LiCa3NbN4 (space group P-1) by an optimally tuned hybrid (PBE-based) => tuned short-range Hartree–Fock exchange fraction 15.3 %, spatial spread of the Wannier orbital on which the hybrid functional is tuned 2.00 Å²
Ba2HgBi (space group Fm-3m) by r²SCAN+rVV10 => ρ 7.63 g/cm3, energy above the convex hull of competing phases 62 meV per atom, cohesive energy per atom 2.83 eV per atom, total density of states (TDOS) at EF 0.91 per eV per atom
cubic BSb by r2SCAN => static dielectric constant κ 11.4
In4RhCa (space group Pmma) by r2SCAN => net magnetization 0.00 μB per atom
LaBN2 (space group Cmc21) by r2SCAN => optical dielectric constant calculated with r2SCAN 6.19
PdAgCsCl6 (space group F-43m) by HSE06 => volume 28.6 Å3/atom
Pb2Na2O3 (space group C2/m) by r2SCAN => max(⟨me*⟩, ⟨mh*⟩) 3.04 mₑ
Mo2O6·H2O (space group P-1) by r²SCAN+rVV10 => E_form -1.82 eV per atom